DFT results

DFT (r2SCAN) predicts that rubidium cadmium chloride (Pm-3m) (in the RbMnCl3 lattice) has a longitudinal speed of sound in a polycrystal of 4.724 km/s, a transverse speed of sound in a polycrystal of 2.322 km/s and an elastic Debye temperature of 263.9 K. DFT-PBEsol gives Ga2Al2AsSb3 (C2) a longitudinal speed of sound in a polycrystal of 4.547 km/s, a transverse speed of sound in a polycrystal of 2.584 km/s and an elastic Debye temperature of 284.0 K. DFT (r2SCAN) gives Au5Fe2Si (Pbam) (remark: not the ground state) a longitudinal speed of sound in a polycrystal of 3.410 km/s, a transverse speed of sound in a polycrystal of 1.280 km/s and an elastic Debye temperature of 171.3 K. SevenNet-l3i5 (machine-learned potential) gives rock-salt ZnO (Fm-3m) a longitudinal speed of sound in a polycrystal of 6.165 km/s, a transverse speed of sound in a polycrystal of 3.011 km/s and an elastic Debye temperature of 464.3 K. Experiment gives ZnO (P63mc) a longitudinal speed of sound of 6.4 km/s (300 K) and a transverse speed of sound of 2835 m/s (ceramic, microwave sintered, extrapolated to zero porosity, ultrasonic velocity). Experiment gives ZnO (wurtzite, P63mc) a Debye temperature of 415.8 K (single crystal, 293 K, from elastic constants, ultrasonic pulse). DFT-PBEsol predicts that MgMnNb6 (Pm-3) (in the Nb6MnAl lattice) has a longitudinal speed of sound in a polycrystal of 5.832 km/s, a transverse speed of sound in a polycrystal of 2.818 km/s and an elastic Debye temperature of 371.2 K. SevenNet-0 (machine-learned potential) predicts that NaLaRuH6 (F-43m) has a longitudinal speed of sound in a polycrystal of 3.926 km/s, a transverse speed of sound in a polycrystal of 1.998 km/s and an elastic Debye temperature of 301.7 K. vdW-DF2 predicts that Ta2MnIn (P4/mmm) has a longitudinal speed of sound in a polycrystal of 4.115 km/s, a transverse speed of sound in a polycrystal of 2.120 km/s and an elastic Debye temperature of 267.6 K. PET-OMat-S (machine-learned potential) gives SnIrTiLi (F-43m) a longitudinal speed of sound in a polycrystal of 4.822 km/s, a transverse speed of sound in a polycrystal of 2.535 km/s and an elastic Debye temperature of 336.7 K.